DFT results

According to DFT (PBE), BiRuO₃ in #161 (under biaxial strain of -2.4% in the (0001) plane) has a density of states within about 0.2 eV of the Fermi level of 0.773 states/eV per atom, an energy relative to the unstrained cell of 11.29 meV/atom and a mean in-plane stress, positive in tension of -4.962 GPa.

At the DFT-LDA level, AuCu3Ge4 in P2/m (+3% uniaxial strain along [100]) shows a density of states within about 0.2 eV of the Fermi level of 0.355 states/eV per atom.

At the revPBE level, a 2D sheet of MoPtS₄ shows a density of states within about 0.2 eV of the Fermi level of 0.732 states/eV per atom.

According to r2SCAN meta-GGA, In₃Sb in #25 (under biaxial strain of -3.6% in the (100) plane) (remark: doubtful: it relaxed to a cell whose proportions differ from the given one's by over 8%) has a density of states within about 0.2 eV of the Fermi level of 0.437 states/eV per atom, a mean Fermi velocity of 8.206 10⁵ m/s, an energy relative to the unstrained cell of 15.92 meV/atom and a mean in-plane stress, positive in tension of -2.582 GPa.

According to DFT (PBE), BiNbSe₄ in #8 has a density of states within about 0.2 eV of the Fermi level of 0.315 states/eV per atom.

At the DFT (PBEsol) level, LaNiSi in #109 shows a density of states within about 0.2 eV of the Fermi level of 0.758 states/eV per atom.

According to DFT (PBE), LuAuSn in F-43m (-0.8% uniaxial strain along [001]) has a density of states within about 0.2 eV of the Fermi level of 0.078 states/eV per atom, an energy relative to the unstrained cell of 0.450 meV/atom and a uniaxial stress, positive in tension of -0.735 GPa.

According to DFT-LDA, hexagonal close-packed Ir ((0001) plane strained biaxially by +2%, remaining dimensions unchanged) has a density of states within about 0.2 eV of the Fermi level of 1.221 states/eV per atom, an energy relative to the unstrained cell of 29.77 meV/atom and a mean in-plane stress, positive in tension of 16.31 GPa.

According to DFT (PBEsol), Fe₂NF in #115 (at p = 5 GPa) has a density of states within about 0.2 eV of the Fermi level of 0.934 states/eV per atom, a mean Fermi velocity of 2.217 10⁵ m/s, a spin polarisation near the Fermi level of -61.27 % and a largest spin moment on one atom of 1.434 μB.

At the r2SCAN meta-GGA level, IrAl in #221 (in the NiAl lattice) (remark: doubtful) shows a density of states within about 0.2 eV of the Fermi level of 0.159 states/eV per atom and a mean Fermi velocity of 5.968 10⁵ m/s.

According to SCAN, HfRhGe in P-62m (-1% biaxial strain in the (0001) plane) has a density of states within about 0.2 eV of the Fermi level of 0.533 states/eV per atom.

At the DFT (PBEsol) level, CuS in #131 shows a density of states within about 0.2 eV of the Fermi level of 0.381 states/eV per atom and a mean Fermi velocity of 6.397 10⁵ m/s.

At the DFT (PBE) level, SrAl2NbO6 in I-42m shows a density of states within about 0.2 eV of the Fermi level of 0.482 states/eV per atom.

At the LDA (VWN) level, Pt₂GeSi in #123 (at p = 8 GPa) shows a density of states within about 0.2 eV of the Fermi level of 0.482 states/eV per atom and a mean Fermi velocity of 6.617 10⁵ m/s.

At the r2SCAN meta-GGA level, TiTaSe₄ in #187 shows a density of states within about 0.2 eV of the Fermi level of 0.510 states/eV per atom.

According to PBE+D3(BJ), Fe4STe3 in I4mm (at 6 GPa) has a density of states within about 0.2 eV of the Fermi level of 0.659 states/eV per atom, a spin polarisation near the Fermi level of 6.00 % and a largest spin moment on one atom of 1.828 μB.

According to r2SCAN meta-GGA, hexagonal WC in P-6m2 (-1.5% biaxial strain in the (0001) plane) has a density of states within about 0.2 eV of the Fermi level of 0.140 states/eV per atom.

At the revPBE level, CuAl3 in Pm-3m shows a density of states within about 0.2 eV of the Fermi level of 0.359 states/eV per atom and a mean Fermi velocity of 12.09 10⁵ m/s.

At the SCAN level, Ti₂MoN₃ in #164 (at p = 5 GPa) shows a density of states within about 0.2 eV of the Fermi level of 0.487 states/eV per atom.

At the r²SCAN+D3(BJ) level, 1T-TiSe₂ shows a density of states within about 0.2 eV of the Fermi level of 0.226 states/eV per atom and a mean Fermi velocity of 3.226 10⁵ m/s.

According to optB88-vdW, HfW3Si3Ge in Pm has a density of states within about 0.2 eV of the Fermi level of 0.454 states/eV per atom.

According to rev-vdW-DF2, BiTaTe₄ in #187 (ε_[112̄0] = -1.5%, uniaxial) has a density of states within about 0.2 eV of the Fermi level of 0.884 states/eV per atom, an energy relative to the unstrained cell of 0.951 meV/atom and a uniaxial stress, positive in tension of -0.385 GPa.

At the revTPSS level, CoGe₂TeO₆ in #225 shows a density of states within about 0.2 eV of the Fermi level of 0.581 states/eV per atom, a spin polarisation near the Fermi level of -97.74 % and a largest spin moment on one atom of 2.513 μB.

At the DFT-LDA level, Pt5InSi in P4/mmm shows a density of states within about 0.2 eV of the Fermi level of 0.443 states/eV per atom.

At the DFT (PBEsol) level, a sheet of VSe2 shows a density of states within about 0.2 eV of the Fermi level of 0.643 states/eV per atom, a spin polarisation near the Fermi level of -16.98 % and a largest spin moment on one atom of 0.369 μB.

At the DFT (PBEsol) level, HfRuMoN₃ in #107 shows a density of states within about 0.2 eV of the Fermi level of 0.749 states/eV per atom.

According to DFT (PBE), PdIn in Pm-3m (at 6 GPa) has a density of states within about 0.2 eV of the Fermi level of 0.350 states/eV per atom and a mean Fermi velocity of 9.979 10⁵ m/s.

At the TPSS level, PdSe₂ in #194 shows a density of states within about 0.2 eV of the Fermi level of 0.544 states/eV per atom.

At the DFT (PBE) level, La₂CdMoO₆ in #148 (under biaxial strain of -3% in the (0001) plane) shows a density of states within about 0.2 eV of the Fermi level of 0.463 states/eV per atom, a spin polarisation near the Fermi level of 100 % and a largest spin moment on one atom of 1.415 μB.

According to DFT (PBE), Nb₂CN in #123 (+1.5% shear, axes [001] and [110]) (remark: doubtful: the differences between the cells may be largely numerical noise or rounding) has a density of states within about 0.2 eV of the Fermi level of 0.454 states/eV per atom.

According to PBE+D3, Ag₃Cu₃Sn₂ in #6 has a density of states within about 0.2 eV of the Fermi level of 0.252 states/eV per atom.

At the DFT (PBE) level, Fe₂Co₄SbSi in #166 (remark: doubtful) shows a density of states within about 0.2 eV of the Fermi level of 0.610 states/eV per atom.